formula, space group, system, theory, remark, result
aqueous oxidation of the Si-Si bond of SiH2(OH)-Si(SiH3)(GeH3)2 (a cluster model of SiGe) by HO2⁻, -, "stepwise oxidative pathway, 1 M etchant, 3 added explicit waters", LC-ωPBE-D3(BJ)/SMD//B3LYP-D4, this method missed its lab check, largest free energy barrier at 25 °C measured from the reactants or any preceding minimum 54.7 kJ/mol; log10 of the per-bond transition state theory rate in s⁻¹ at 25 °C in 1 M etchant 3.2
Mo(cyclo[CCHCHCHCH])Cp adsorbed on Si-terminated tetragonal MoSi2(112), -, -, rev-vdW-DF2, "this method missed its lab check; some starts fell apart, so it may be short-lived", formation energy referenced to solid Mo and gas-phase CH4 and H2 9.75 eV
MoO(NH3)Cl4* → MoO(HCl)(NH2)Cl3* on the Mo/N-terminated β-Mo2N(001) surface, -, -, optB88-vdW//rev-vdW-DF2, this method puts whole depositions too far uphill, reaction energy at infinite separation of the adsorbed species 1.85 eV
H/Ge(100)-(2×1) at one H per dimer atom, -, "reaction PH3 → PH2* + H*, 1.28 nm² surface unit cell, gas-phase pressure of 10 Pa", transition-state theory on rev-vdW-DF2//r2SCAN+rVV10, this method missed its lab check on sticking probabilities, "Arrhenius activation energy of the surface reaction starting from the adsorbed state at 250 °C 1.20 eV; log10 of the rate constant from the adsorbed state in s⁻¹ at 250 °C 0.0; lg(k_rev/s⁻¹), T = 250 °C 2.1; log10(r_fwd / s⁻¹) per site at 250 °C, reverse reaction neglected -8.7"
amorphous Ga-Zn oxide (Ga:Zn = 1:2), -, "Ga atom (bonded to 4 O; 3.00 Å from the defect) at an O vacancy holding one H (charge +1; as H on metal; the missing O was bonded to 4 Zn; nearest metals Zn at 1.8 Å, Zn at 2.0 Å, Zn at 2.5 Å, Zn at 3.0 Å and Ga at 3.0 Å)", HSE06 on r2SCAN geometries, such values missed their lab check; a learned potential made the glass, ⁷¹Ga C_Q -15.2 MHz
a-In–Ga–Zn–O with cation ratio In:Ga:Zn = 3:1:2, -, "O atom (bonded to 1 In, 2 Ga and 1 Zn; 3.12 Å from the defect) at an O vacancy holding two H (charge +2; as one H on metal and a hydroxyl; the missing O was bonded to 2 In and 1 Ga; nearest metals In at 2.1 Å, In at 2.4 Å, Ga at 2.4 Å, Ga at 3.2 Å and Zn at 3.5 Å)", LAK on r2SCAN geometries, such values missed their lab check; a learned potential made the glass, electric quadrupole coupling constant C_Q of the O-17 nucleus -2.63 MHz
reaction Ti(CH3CH(CH2)CH3)(CH3)Cl2* → Ti(CH3C(CH2)CH3)(CH3)Cl2* + H* on Al-terminated γ-TiAl(110), -, -, RPBE//rev-vdW-DF2, further bonds break past the saddle, Ea from the adsorbed reactant 0.90 eV
Si–Sn bond oxidation in SiH2(OH)-SnH3 (SiGeSn model cluster) by aqueous HO2⁻, -, "stepwise oxidative pathway, 1 M etchant, 3 added explicit waters", ωB97M-V/C-PCM//B3LYP-D4, this method missed its lab check, ΔGPC relative to isolated reactants (T = 25 °C) -452.4 kJ/mol
(10-14) MgCl2 surface, -, "reaction Mg* + Cl* + Hhfac(g) → Mg(hfac)* + HCl(g) at a top Mg atom (originally bonded to 5 Cl), lateral cell area of 1.56 nm²", RPBE//r2SCAN+rVV10, not checked against measurements, reaction energy for uptake of the ligand 0.55 eV
the reaction NH2N* → NH2* + N* on Mo(110), -, -, harmonic transition-state theory on rev-vdW-DF2, this method missed its lab check on barriers, "decadic logarithm of the forward rate coefficient in s⁻¹ at 200 °C 8.0; decadic logarithm of the forward rate coefficient in s⁻¹ at 300 °C 9.0; decadic logarithm of the forward rate coefficient in s⁻¹ at 400 °C 9.7; common logarithm of the rate constant of the back reaction in s⁻¹ per site, at 300 °C and unit coverages -8.2"
LaAg2, Imma, "r2SCAN structure, axes a < b < c", LAK, -, vF (Fermi-surface average) 4.46 ×10⁵ m/s
an O vacancy in amorphous In-Zn oxide (In:Zn = 1:2), -, 156-atom sample no. 6, HSE06 (relaxed in HSE06), a learned potential made the glass; not checked against measurements; the highest saddle's energy is only estimated, "long-range migration enthalpy Em from the ground-state site, q = +2 1.39 eV"
an isolated pair of neutral Zn and Cd atoms, -, "lowest electronic state found, spin-unrestricted", scalar-relativistic r2SCAN, -, ⟨S²⟩(R = 2.4 Å) 0.00; ⟨S²⟩(R = 2.6 Å) 0.00; ⟨S²⟩(R = 2.8 Å) 0.00; ⟨S²⟩(R = 3 Å) 0.00
Σ13 (431)[-111] symmetric tilt grain boundary in CsCl-type RhAl, -, -, RPBE, not checked against measurements, GBE (grain boundary energy) 1.285 J/m2
reaction Si2Cl6* → 2 SiCl3* on Si-terminated NbSi2(10-12) precovered with 3.9 CH3O per nm², -, simulation cell of 1.53 nm² in the surface plane, rev-vdW-DF2, "this method missed its lab check on clean surfaces' barriers; the surface itself rearranges; the layer rearranges into a higher form than its reference, and a lower one may exist; the clean surface's value is doubtful; only an estimate, as no saddle converged; it binds differently on the clean surface", "transition-state energy relative to that on the clean surface, both referenced to the gas phase 0.27 eV"
amorphous In-Zn oxide (In:Zn = 1:3), -, "O atom (bonded to 2 In and 2 Zn; 3.90 Å from the defect) (the lower in coupling of 2 such) at an O vacancy holding one H (charge -1; as H on metal; the missing O was bonded to 1 In and 3 Zn; nearest metals In at 1.4 Å, Zn at 1.8 Å, Zn at 2.1 Å, Zn at 2.7 Å and Zn at 3.3 Å)", DFT (r2SCAN), "such values missed their lab check; a learned potential made the glass; it may ionize in a larger cell; metals trap two of the electrons, and in HSE06 such forms are almost never as stable as charge +1; the sign means little, as η is near 1", electric quadrupole coupling constant C_Q of the O-17 nucleus -2.63 MHz; EFG asymmetry parameter η 0.98